Crystal, System, Functional, Remark, Electronic energy of the S = 3/2 state relative to the S = 1/2 state [eV]
gaseous Ir(iPr-amd)⁻, "doublet, rearranged, anion of: (N,N'-diisopropylacetamidinato)iridium", r2SCAN-D4//ωB97X-D3(BJ), a ground state's spin is unsure, -0.01
gaseous Ta(NtBu)H⁻, "doublet, anion of: (tert-butylimido)hydridotantalum", PBE0-D3(BJ)//ωB97X-D3(BJ), -, 0.18
gaseous PtO2⁺, "doublet, cation of: platinum dioxide", PBE0-D3(BJ)//ωB97X-D3(BJ), -, 0.42
gaseous Ti(OtBu), name: (tert-butoxo)titanium, B2GP-PLYP-D3(BJ)//ωB97X-D3(BJ), a ground state's spin is unsure; spin-contaminated, 0.01
gaseous ReBr5⁺, "doublet, cation of: rhenium pentabromide", PBE0-D3(BJ)//ωB97X-D3(BJ), -, 0.35
gaseous Ir(OMe)2, name: dimethoxoiridium, ωB97M-V//ωB97X-D3(BJ), a ground state's spin is unsure, 0.13
gaseous RuF3(NH2)⁺, "doublet, cation of: amidotrifluororuthenium", PBE0-D3(BJ)//ωB97X-D3(BJ), -, 0.37
gaseous Ru(C6H6)⁺, "doublet, cation of: (benzene)ruthenium", ωB97M-V//ωB97X-D3(BJ), -, 0.37
gaseous W(CO)2(PH3)⁺, "doublet, cation of: dicarbonyl(phosphine)tungsten", PBE0-D3(BJ)//ωB97X-D3(BJ), a ground state's spin is unsure, 0.18
gaseous RuH4⁺, "doublet, rearranged, cation of: ruthenium tetrahydride", r2SCAN-D4//ωB97X-D3(BJ), -, 0.25
gaseous NiCl2(SMe2)⁺, "doublet, cation of: dichloro(dimethyl sulfide)nickel", ωB97M-V//ωB97X-D3(BJ), a ground state's spin is unsure; spin-contaminated, 0.13
gaseous RuO2⁺, "doublet, cation of: ruthenium dioxide", B2GP-PLYP-D3(BJ)//ωB97X-D3(BJ), -, 1.03